Computed values

LaCuPt4 [#65] / DFT (PBE) / DOS near EF (about ±0.4 eV): 0.625 states/eV per atom